| formula | method | computed Eg^dir [eV] | lab value |
|---|---|---|---|
| cubic aluminum phosphide | LDA+SOC | 3.185 | smallest direct gap 3.6 eV (cubic, 4.2 K, at Γ point) |